Formula, Space group, System, Functional, Result
Hf5Te4, I4/m, "(101) surface, 7.0 Å film", r²SCAN, mean distance to the nearest neighbour 2.833 Å; distance between the film's outermost nuclei 5.838 Å; shortest distance between two atoms 2.769 Å
orthorhombic EuHfS3, "Pnma, no. 62", "(001) face, 12.9 Å thick film", PBEsol, mean distance to the nearest neighbour 2.513 Å; distance between the film's outermost nuclei 12.01 Å; shortest distance between two atoms 2.358 Å
monoclinic ordered Ta0.5Nb0.5Ge2, "C2/m, no. 12", "(010) face, 10.1 Å thick film", r²SCAN, mean distance to the nearest neighbour 2.681 Å; distance between the film's outermost nuclei 8.565 Å; shortest distance between two atoms 2.623 Å
tetragonal Ti2PdNi2, "P4/mbm, no. 127", "(100) face, 10.1 Å thick film", r²SCAN, mean distance to the nearest neighbour 2.465 Å; distance between the film's outermost nuclei 8.661 Å; shortest distance between two atoms 2.360 Å
orthorhombic In3Se2, "Fdd2, no. 43", "(100) face, 12.1 Å thick film", PBEsol, mean distance to the nearest neighbour 2.730 Å; distance between the film's outermost nuclei 12.31 Å; shortest distance between two atoms 2.636 Å
tetragonal CoNi3, "P4/mmm, no. 123", "(110) face, 6.9 Å thick film", PBEsol, mean distance to the nearest neighbour 2.386 Å; distance between the film's outermost nuclei 5.101 Å; shortest distance between two atoms 2.364 Å
rhombohedral ordered Mg0.5Hg0.5I, "R-3m, no. 166", "(11-20) face, 12.3 Å thick film", r²SCAN, mean distance to the nearest neighbour 2.918 Å; distance between the film's outermost nuclei 10.93 Å; shortest distance between two atoms 2.705 Å
orthorhombic Cu2SnTe3, "Imm2, no. 44", "(010) face, 19.3 Å thick film", r²SCAN, mean distance to the nearest neighbour 2.586 Å; distance between the film's outermost nuclei 17.81 Å; shortest distance between two atoms 2.516 Å
monoclinic Ti8Ir2Ga, "C2/m, no. 12", "(110) face, 12.3 Å thick film", r²SCAN, mean distance to the nearest neighbour 2.583 Å; distance between the film's outermost nuclei 11.93 Å; shortest distance between two atoms 2.408 Å
SrMgPd4Sn2, R-3m, "(11-20) surface, 11.3 Å film", r²SCAN, mean distance to the nearest neighbour 2.703 Å; distance between the film's outermost nuclei 9.212 Å; shortest distance between two atoms 2.533 Å
HfO2 (hafnia), -, "slab model of the (110) surface, thickness ≈ 11 Å, Se substituted for the outermost O", PBEsol, mean distance to the nearest neighbour 2.129 Å; height between the outermost atoms 11.34 Å; distance from a replaced site to the nearest atom of the rest of the film 2.581 Å
orthorhombic MgCu2SnSe4, "Pmn2_1, no. 31", "(110) face, 10.6 Å thick film", r²SCAN, mean distance to the nearest neighbour 2.408 Å; distance between the film's outermost nuclei 10.00 Å; shortest distance between two atoms 2.302 Å
monoclinic Fe8Al2Si, "C2/m, no. 12", "(001) face, 15.8 Å thick film", PBEsol, mean distance to the nearest neighbour 2.355 Å; distance between the film's outermost nuclei 14.98 Å; shortest distance between two atoms 2.281 Å
monoclinic Nb8V2Mo, "C2/m, no. 12", "(100) face, 22.6 Å thick film", r²SCAN, mean distance to the nearest neighbour 2.697 Å; distance between the film's outermost nuclei 21.31 Å; shortest distance between two atoms 2.435 Å
monoclinic Sb3AsSe6, "P2_1/m, no. 11", "2D sheet, 2-layer", HSE06+D3, mean distance to the nearest neighbour 2.559 Å; height between the outermost atoms 22.17 Å; mean spacing of the layers 11.62 Å
hexagonal BaY3Ru, "P6_3/mmc, no. 194", "(10-10) face, 6.7 Å thick film", r²SCAN, mean distance to the nearest neighbour 2.941 Å; distance between the film's outermost nuclei 5.341 Å; shortest distance between two atoms 2.651 Å